amorphous In-Ga-Zn oxide (In:Ga:Zn = 1:3:6), Zn atom (bonded to 4 O; 3.16 Å from the defect) at an O vacancy with one H 2.5 Å away (charge -1; as H on metal; the missing O was bonded to 1 Ga and 2 Zn; the metals nearest to the vacant site are Zn at 1.3 Å, Ga at 1.7 Å, Ga at 2.8 Å, Zn at 2.9 Å and Zn at 3.4 Å) by r2SCAN (remark: not checked against measurements; a learned potential made the glass; metals trap two of the electrons, and in HSE06 such forms are almost never as stable as charge +1; without the cell's charged background, about 0.2 eV higher per unit of positive charge; with the core hole its sign may differ) -> Zn 1s binding energy shift in the initial-state approximation, relative to the Zn mean in the pristine film 0.03 eV, initial-state zinc 1s core-electron binding energy minus that of the same atom without the defect 0.07 eV
amorphous gallium zinc oxide with an atomic Ga:Zn ratio of 2:1, Zn atom (bonded to 5 O; 3.04 Å from the defect) at interstitial H (charge -1; as H on metal; nearest metals Ga at 1.7 Å, Ga at 1.8 Å, Zn at 2.7 Å, Zn at 3.0 Å and Ga at 3.1 Å) by r2SCAN (remark: not checked against measurements; a learned potential made the glass; usually not the lowest form at this charge; without the cell's charged background, about 0.2 eV higher per unit of positive charge; with the core hole its sign may differ) -> Zn 1s binding energy shift in the initial-state approximation, relative to the Zn mean in the pristine film 0.09 eV, initial-state zinc 1s core-electron binding energy minus that of the same atom without the defect -0.10 eV
a-InGaZnO (In:Ga:Zn = 1:4:1), Zn atom (bonded to 5 O; to 4 O without the defect; 3.08 Å from the defect) at an O vacancy with one H 2.6 Å away (charge -1; as H on metal; the missing O was bonded to 1 In and 2 Ga; the metals nearest to the vacant site are Ga at 1.4 Å, In at 1.9 Å, Ga at 2.1 Å, Zn at 3.1 Å and Ga at 3.4 Å) by r2SCAN (remark: not checked against measurements; a learned potential made the glass; metals trap two of the electrons, and in HSE06 such forms are almost never as stable as charge +1; without the cell's charged background, about 0.2 eV higher per unit of positive charge; with the core hole its sign may differ) -> Zn 1s binding energy shift in the initial-state approximation, relative to the Zn mean in the pristine film -0.11 eV, initial-state zinc 1s core-electron binding energy minus that of the same atom without the defect -0.20 eV
amorphous indium zinc oxide with an atomic In:Zn ratio of 1:5, Zn atom (bonded to 3 O and 1 H; to 4 O without the defect; 1.93 Å from the defect) at interstitial H (charge -1; as H on metal; nearest metals Zn at 1.7 Å, Zn at 1.7 Å, Zn at 1.9 Å, Zn at 3.1 Å and Zn at 3.2 Å) by r2SCAN (remark: not checked against measurements; a learned potential made the glass; usually not the lowest form at this charge; without the cell's charged background, about 0.2 eV higher per unit of positive charge; with the core hole its sign may differ) -> Zn 1s binding energy shift in the initial-state approximation, relative to the Zn mean in the pristine film 0.76 eV, initial-state zinc 1s core-electron binding energy minus that of the same atom without the defect 0.81 eV
amorphous Ga-Zn oxide (Ga:Zn = 1:5), Zn atom (bonded to 4 O; 2.58 Å from the defect) at an O vacancy holding two H (charge +2; as one H on metal and a hydroxyl; the missing O was bonded to 1 Ga and 3 Zn; nearest metals Ga at 1.8 Å, Zn at 1.9 Å, Zn at 2.5 Å, Ga at 3.2 Å and Zn at 3.2 Å) by r2SCAN (remark: not checked against measurements; a learned potential made the glass; without the cell's charged background, about 0.2 eV higher per unit of positive charge; with the core hole its sign may differ) -> Zn 1s binding energy shift in the initial-state approximation, relative to the Zn mean in the pristine film -0.02 eV, initial-state zinc 1s core-electron binding energy minus that of the same atom without the defect 0.26 eV
amorphous In-Ga-Zn oxide (In:Ga:Zn = 1:1:4), Zn atom (bonded to 3 O and 1 H; to 4 O without the defect; 1.84 Å from the defect) at an O vacancy holding two H (charge 0; as two H on metals; the missing O was bonded to 1 In, 1 Ga and 2 Zn; nearest metals Ga at 1.8 Å, Zn at 2.1 Å, In at 2.4 Å, Zn at 2.6 Å and Ga at 3.3 Å) by r2SCAN (remark: not checked against measurements; a learned potential made the glass; with the core hole its sign may differ) -> Zn 1s binding energy shift in the initial-state approximation, relative to the Zn mean in the pristine film 0.76 eV, initial-state zinc 1s core-electron binding energy minus that of the same atom without the defect 0.72 eV
amorphous indium zinc oxide with an atomic In:Zn ratio of 1:2, Zn atom (bonded to 5 O; 2.30 Å from the defect) at an O vacancy (charge +2; the missing O was bonded to 2 In and 2 Zn; nearest metals Zn at 2.3 Å, Zn at 2.3 Å, In at 2.7 Å, In at 3.0 Å and Zn at 3.0 Å) by r2SCAN (remark: not checked against measurements; a learned potential made the glass; without the cell's charged background, about 0.2 eV higher per unit of positive charge; with the core hole its sign may differ) -> Zn 1s binding energy shift in the initial-state approximation, relative to the Zn mean in the pristine film -0.01 eV, initial-state zinc 1s core-electron binding energy minus that of the same atom without the defect 0.17 eV
a-InGaZnO (In:Ga:Zn = 2:3:1), Zn atom (bonded to 4 O; 3.46 Å from the defect) at interstitial H (charge +1; as a hydroxyl; nearest metals In at 2.5 Å, In at 2.6 Å, In at 2.8 Å, In at 2.9 Å and Ga at 3.1 Å) by r2SCAN (remark: not checked against measurements; a learned potential made the glass; without the cell's charged background, about 0.2 eV higher per unit of positive charge; with the core hole its sign may differ) -> Zn 1s binding energy shift in the initial-state approximation, relative to the Zn mean in the pristine film 0.38 eV, initial-state zinc 1s core-electron binding energy minus that of the same atom without the defect 0.08 eV
amorphous indium zinc oxide with an atomic In:Zn ratio of 1:3, Zn atom (bonded to 4 O; 2.33 Å from the defect) at interstitial H (charge +1; as a hydroxyl; nearest metals Zn at 2.3 Å, In at 2.5 Å, In at 2.5 Å, In at 2.7 Å and In at 2.8 Å) by r2SCAN (remark: not checked against measurements; a learned potential made the glass; without the cell's charged background, about 0.2 eV higher per unit of positive charge; with the core hole its sign may differ) -> Zn 1s binding energy shift in the initial-state approximation, relative to the Zn mean in the pristine film 0.06 eV, initial-state zinc 1s core-electron binding energy minus that of the same atom without the defect 0.29 eV
amorphous gallium zinc oxide with an atomic Ga:Zn ratio of 1:1, Zn atom (bonded to 3 O; to 4 O without the defect; 1.81 Å from the defect) at an O vacancy (charge 0; the missing O was bonded to 1 Ga and 2 Zn; nearest metals Ga at 1.4 Å, Zn at 1.5 Å, Zn at 1.8 Å, Ga at 3.3 Å and Ga at 3.4 Å) by r2SCAN (remark: not checked against measurements; a learned potential made the glass; with the core hole its sign may differ) -> Zn 1s binding energy shift in the initial-state approximation, relative to the Zn mean in the pristine film 0.61 eV, initial-state zinc 1s core-electron binding energy minus that of the same atom without the defect 0.84 eV
a-InGaZnO (In:Ga:Zn = 2:1:2), Zn atom (bonded to 4 O; 3.88 Å from the defect) at an O vacancy with one H 2.2 Å away (charge -1; as H on metal; the missing O was bonded to 3 In and 1 Ga; the metals nearest to the vacant site are Ga at 1.6 Å, In at 2.2 Å, In at 2.5 Å, In at 2.5 Å and Ga at 3.4 Å) by r2SCAN (remark: not checked against measurements; a learned potential made the glass; it may ionize in a larger cell; metals trap two of the electrons, and in HSE06 such forms are almost never as stable as charge +1; without the cell's charged background, about 0.2 eV higher per unit of positive charge; with the core hole its sign may differ) -> Zn 1s binding energy shift in the initial-state approximation, relative to the Zn mean in the pristine film 0.53 eV, initial-state zinc 1s core-electron binding energy minus that of the same atom without the defect 0.19 eV
a-InGaZnO (In:Ga:Zn = 2:1:1), Zn atom (bonded to 4 O; 3.19 Å from the defect) at an O vacancy with one H 2.3 Å away (charge -1; as H on metal; the missing O was bonded to 1 In and 2 Ga; the metals nearest to the vacant site are Ga at 1.7 Å, In at 1.7 Å, Ga at 2.2 Å, Zn at 3.2 Å and In at 3.2 Å) by r2SCAN (remark: not checked against measurements; a learned potential made the glass; it may ionize in a larger cell; metals trap two of the electrons, and in HSE06 such forms are almost never as stable as charge +1; without the cell's charged background, about 0.2 eV higher per unit of positive charge; with the core hole its sign may differ) -> Zn 1s binding energy shift in the initial-state approximation, relative to the Zn mean in the pristine film 0.37 eV, initial-state zinc 1s core-electron binding energy minus that of the same atom without the defect 0.18 eV
a-InGaZnO (In:Ga:Zn = 1:3:2), Zn atom (bonded to 4 O; 3.67 Å from the defect) at interstitial H (charge +1; as a hydroxyl; nearest metals Zn at 2.5 Å, Zn at 2.5 Å, In at 2.6 Å, In at 2.7 Å and In at 2.8 Å) by r2SCAN (remark: not checked against measurements; a learned potential made the glass; without the cell's charged background, about 0.2 eV higher per unit of positive charge; with the core hole its sign may differ) -> Zn 1s binding energy shift in the initial-state approximation, relative to the Zn mean in the pristine film -0.01 eV, initial-state zinc 1s core-electron binding energy minus that of the same atom without the defect 0.16 eV
amorphous In-Ga-Zn oxide (In:Ga:Zn = 5:1:6), Zn atom (bonded to 5 O; 3.96 Å from the defect) at an O vacancy (charge 0; the missing O was bonded to 4 Zn; nearest metals Zn at 1.6 Å, Zn at 1.6 Å, Zn at 1.7 Å, Zn at 2.1 Å and Ga at 3.5 Å) by r2SCAN (remark: not checked against measurements; a learned potential made the glass; with the core hole its sign may differ) -> Zn 1s binding energy shift in the initial-state approximation, relative to the Zn mean in the pristine film -0.42 eV, initial-state zinc 1s core-electron binding energy minus that of the same atom without the defect -0.15 eV
non-crystalline InGaZnO$_{4}$ formed by cooling at 3 kelvin per picosecond, Zn atom (bonded to 5 O; 2.44 Å from the defect) at interstitial H (charge -1; as a hydroxyl; nearest metals Ga at 2.4 Å, Zn at 2.4 Å, In at 2.5 Å, In at 2.8 Å and Ga at 3.3 Å) by r2SCAN (remark: not checked against measurements; a learned potential made the glass; it may ionize in a larger cell; metals trap two of the electrons, and in HSE06 such forms are almost never as stable as charge +1; includes a lasting rearrangement of the glass; without the cell's charged background, about 0.2 eV higher per unit of positive charge; with the core hole its sign may differ) -> Zn 1s binding energy shift in the initial-state approximation, relative to the Zn mean in the pristine film 0.07 eV, initial-state zinc 1s core-electron binding energy minus that of the same atom without the defect -0.29 eV